First-principles data

Compound  Space group  System  Method  Computed band gap [eV]
Co2Ag3Cu3  Amm2  -  HSE  0.00
Al8C2S7O  Cm  +1.5% (010) biaxial strain, out-of-plane dimension fixed  HSE  3.08
Y6Rh2Al5GaGe4  Amm2  -  HSE  0.00
ordered Si0.5Ge0.5S2  I-4  (100) plane strained biaxially by -3%  HSE  3.63